DFT results

Within MACE-MPA-0 (machine-learned potential), the Co_{Ni} defect (12-fold site) in Ca3Ni7B2 in C2/m (1 in 21) is found to have an energy of substitution of 0.41 eV.
The Si_{Sb} defect in SnSb3 in R-3m (1 in 24) was studied in BEEF-vdW (remark: doubtful: it includes the strain energy of another functional's geometry), where its energy of substitution equals 0.97 eV.
Within r2SCAN, B substituting for Zn (site 2 of 2) in BeZn4S5 in I-4m2 (1 in 20) is found to have an energy of substitution of 4.08 eV.
Within PET-OMAD-S (machine-learned potential), the Mg_{Ag} defect (next to 12 Ag) in NiAg7 in Fm-3m (1 in 28) is found to have an energy of substitution of -0.71 eV.
Within rMS-RPBEl, the Bi_{As} defect (4-fold site) in Ca2MgRh4As3 in P-4m2 (1 in 12) (remark: doubtful: it includes the strain energy of another functional's geometry) is found to have an energy of substitution of 0.13 eV.
The Ge_{Cu} defect in tetragonal SrCuO2 (1 in 8) was studied in PET-OMAD-S (machine-learned potential), where its energy of substitution equals -1.33 eV.
Within SevenNet-0 (machine-learned potential), the Ag_{In} defect in Pd7In in Fm-3m (1 in 4) is found to have an energy of substitution of 1.85 eV.
Re substituting for Sb (site 1 of 2) in hexagonal GeSb4Te7 in P-3m1 (1 in 12) was studied in SevenNet-l3i5 (machine-learned potential) (remark: doubtful: it includes the strain energy of another functional's geometry), where its energy of substitution equals 1.31 eV.
Within MACE-MPA-0 (machine-learned potential), the S_{Sb} defect (8-fold site) in BaSnZnSb2 in Cc (1 in 12) is found to have an energy of substitution of -0.90 eV.
The Ca_{Mg} defect in MgLaY in I4mm (1 in 9) was studied in r2SCAN-L (remark: doubtful: it includes the strain energy of another functional's geometry), where its energy of substitution equals 0.54 eV.
Within r2SCAN, Zn substituting for Ag in Ag2V3S6Te in P-62m (1 in 6) is found to have an energy of substitution of -0.21 eV.
The O_{N} defect in SrCa2ZnN in Pmmm (1 in 6) was studied in r2SCAN, where its energy of substitution equals -4.06 eV.
Within r2SCAN, the Mg_{Pt} defect in MnP-type PtSi (1 in 16) is found to have an energy of substitution of 1.88 eV.
Sr substituting for Ca in CaMgLa2 in P4/mmm (1 in 8) was studied in rMS-RPBEl (remark: doubtful: it includes the strain energy of another functional's geometry), where its energy of substitution equals 0.20 eV.
Within MACE-MPA-0 (machine-learned potential), the Bi_{Te} defect (site 6 of 8) in Cd3Hg5Te8 in Cm (1 in 16) is found to have an energy of substitution of 1.08 eV.
The Br_{S} defect (next to 4 Zn) in MgZn2S3 in P31m (1 in 18) was studied in MACE-MPA-0 (machine-learned potential), where its energy of substitution equals 0.24 eV.
The Gd_{In} defect in delafossite CuInO2 in R-3m (1 in 7) was studied in HSE06 (remark: doubtful: it includes the strain energy of another functional's geometry), where its energy of substitution equals -4.44 eV.
The Ge_{As} defect (site 3 of 4) in CoPdAs6 in C2/m (1 in 24) was studied in OFR2 (remark: doubtful: it includes the strain energy of another functional's geometry), where its energy of substitution equals -0.15 eV.
Within r2SCAN, the Ta_{Hf} defect in HfRh3Ge2 in P6_3/mmc (1 in 6) is found to have an energy of substitution of 1.62 eV.
Within r2SCAN+D3(BJ)-ATM, the Sb_{S} defect (site 2 of 4) in wurtz-kesterite Ag2ZnSiS4 (1 in 16) (remark: doubtful: it includes the strain energy of another functional's geometry) is found to have an energy of substitution of 2.61 eV.
The C_{B} defect in HfV2B6 in P-31m (1 in 18) was studied in PBEsol, where its energy of substitution equals 1.86 eV.
Within HSE06, the Li_{Zn} defect in UNi4Zn in F-43m (1 in 4) is found to have an energy of substitution of 0.64 eV.
Within r2SCAN+SOC, the Pt_{Ag} defect (site 1 of 3) in Ag5In3 in Cmmm (1 in 20) (remark: doubtful: it includes the strain energy of another functional's geometry) is found to have an energy of substitution of -0.56 eV.
Within PBEsol+D3(BJ), the Se_{Te} defect in RbK2TeH in P4/mmm (1 in 8) (remark: doubtful: it includes the strain energy of another functional's geometry) is found to have an energy of substitution of 0.02 eV.
Within r2SCAN, the Bi_{Pb} defect (next to 1 S and 5 Se) in Pb2SeS in P4/nmm (1 in 16) (remark: doubtful) is found to have an energy of substitution of 0.92 eV.
The Br_{S} defect (site 1 of 2) in SnHgS2 in P3m1 (1 in 18) was studied in HSE06 (remark: doubtful: it relaxed to a cell whose proportions differ from the given one's by over 8%), where its energy of substitution equals 0.44 eV.
Within r2SCAN+D3(BJ)-ATM, the Se_{O} defect (next to 1 Ti and 3 Zn) in Zn2TiO4 in P4_322 (1 in 16) is found to have an energy of substitution of 3.89 eV.
Within HSE06, the Sn_{Sb} defect in YCd2SbO6 in R3 (1 in 4) is found to have an energy of substitution of 2.44 eV.
Within PET-OMat-S (machine-learned potential), the Mn_{Nb} defect in L12 NbRu3 in Pm-3m (1 in 8) is found to have an energy of substitution of 0.98 eV.
Within PET-MAD-S 1.6 (machine-learned potential), the K_{La} defect in Mg9LaY2 in R-3m (1 in 4) is found to have an energy of substitution of 1.27 eV.
Bi substituting for In (site 1 of 2) in bixbyite In2O3 in Ia-3 (1 in 16) was studied in r2SCAN, where its energy of substitution equals 1.98 eV.
The Br_{Se} defect (site 2 of 3) in La3CuSiSe7 in P6_3 (1 in 14) was studied in PBEsol, where its energy of substitution equals 0.74 eV.